First-principles data

RPBE at r²SCAN's lattice predicts that a vacancy–P defect pair (V_N–P_N) in wurtzite GaN (space group P63mc) (charge +3, Cs symmetry) has an average distance between the defect P atom and 4 neighboring Ga atoms of 2.222 Å.